| crystal | space group | system | theory | remark | result |
|---|---|---|---|---|---|
| AgCa2In | - | (100) surface slab, thickness ≈ 10 Å, indexed as {110} in the underlying cubic cell, Ba substituted for the outermost Ca | r²SCAN | - | N(E) within ~0.2 eV of EF 0.643 states/eV per atom |
| hexagonal CrGe (chromium monogermanide) | P6/mmm, no. 191 | - | GGA-PBEsol | - | N(E) within ~0.2 eV of EF 0.834 states/eV per atom |
| rhombohedral CoCuLa2O6 | R-3, no. 148 | (11-20)-oriented surface, 10.9 Å thick layer | GGA-PBEsol | doubtful: the cell isn't fully relaxed | N(E) within ~0.2 eV of EF 0.639 states/eV per atom; degree of spin polarisation around EF -70.45 %; largest local spin magnetic moment μ_spin 1.563 μB |
| Au2MgMn | - | (110) surface slab, thickness of about 9 Å, with substitution of the outermost Mg by Cd | r²SCAN | - | N(E) within ~0.2 eV of EF 0.405 states/eV per atom; largest local spin magnetic moment μ_spin 4.423 μB |
| rhombohedral ordered Mg0.25Zn0.75Rh | R-3m, no. 166 | (11-20)-oriented surface, 10.6 Å thick layer | r2SCAN+rVV10 | - | N(E) within ~0.2 eV of EF 0.749 states/eV per atom |
| tetragonal IrNi4 | I4/m, no. 87 | (101)-oriented surface, 9.0 Å thick layer | HSE | - | N(E) within ~0.2 eV of EF 0.245 states/eV per atom; degree of spin polarisation around EF -19.42 %; largest local spin magnetic moment μ_spin 1.126 μB |
| NbIr2Cu | - | (100) film, about 8 Å thick ({110} on the underlying tetragonal axes), with Ag for the outermost Cu | TM | - | N(E) within ~0.2 eV of EF 0.813 states/eV per atom |
| monoclinic CuIn3 | P21/m, no. 11 | - | HSEsol | - | N(E) within ~0.2 eV of EF 0.320 states/eV per atom |
| Hf3NSi | - | (110) surface slab, ~10 Å thick, indexed on the ordered crystal's axes | r²SCAN | - | N(E) within ~0.2 eV of EF 0.609 states/eV per atom |
| monoclinic Co5Cr | Cm, no. 8 | (010)-oriented surface, 4.9 Å thick layer | optB88-vdW | doubtful | N(E) within ~0.2 eV of EF 1.400 states/eV per atom; degree of spin polarisation around EF -40.67 %; largest local spin magnetic moment μ_spin 1.702 μB |
| monoclinic AgFO | C2/m, no. 12 | (010)-oriented surface, 7.2 Å thick layer | DFT-LDA | doubtful: the cell's symmetry or starting geometry may have kept it from a lower structure | N(E) within ~0.2 eV of EF 0.735 states/eV per atom |
| trigonal GaInNi4Zr2 | P-3m1, no. 164 | (10-10)-oriented surface, 3.6 Å thick layer | r²SCAN | - | N(E) within ~0.2 eV of EF 0.972 states/eV per atom |
| tetragonal HfNiSi2 | P4/nmm, no. 129 | (100)-oriented surface, 11.0 Å thick layer | r2SCAN+rVV10 | - | N(E) within ~0.2 eV of EF 0.507 states/eV per atom |
| monoclinic Bi2Rh2Sr | P21/m, no. 11 | - | WC | - | N(E) within ~0.2 eV of EF 0.638 states/eV per atom |
| AuCaInMg | - | (110) surface slab, film thickness ~12 Å, plane indexed on the ordered lattice, Al replacing the outermost In atoms | r²SCAN | - | N(E) within ~0.2 eV of EF 0.486 states/eV per atom |
| hexagonal AlRuZr | P-62m, no. 189 | (10-10)-oriented surface, 8.4 Å thick layer | MS-B86bl | doubtful | N(E) within ~0.2 eV of EF 0.453 states/eV per atom |